Zr2TiN3 (I4/mmm) by GGA-PBEsol (remark: doubtful: it includes the strain energy of another functional's geometry) -> enthalpy of formation -1.9 eV per atom
L12 FeNi₃ by SevenNet-0 (machine-learned potential) (remark: doubtful: the cell and its end members may not have kept one structure) -> mixing energy relative to Ni and Fe in the Fm3̄m structure -40.48 meV/atom